First-principles data

r2SCAN+rVV10 predicts that a W atom (in F5W; bonded to 5 F, and to Rh of the surface) of the adsorbed product of the step WF6 → WF5* + F* on bare (111)-oriented rhodium surface (adsorbed at a surface density of 1.01 × 10¹⁴ per cm²) (remark: the product may have lower forms) has a shortest W–F bond of 1.84 angstrom, a longest W–F bond length of 1.96 angstrom, a d(W–Rh_surf) of 2.32 angstrom and a vertical position with respect to the top non-H surface atom prior to adsorption of 2.5 angstrom.
r2SCAN+rVV10 predicts that a W atom (in F5W; bonded to 5 F, and to N of the surface) of the adsorbed product of the step WF6 → WF5* + F* on bare, unpassivated (10-10) GaN (adsorbed at a surface density of 1.01 × 10¹⁴ per cm²) (remark: the product may have lower forms) has a shortest W–F bond of 1.82 angstrom, a longest W–F bond length of 2.00 angstrom, a d(W–N_surf) of 1.91 angstrom and a vertical position with respect to the top non-H surface atom prior to adsorption of 2.1 angstrom.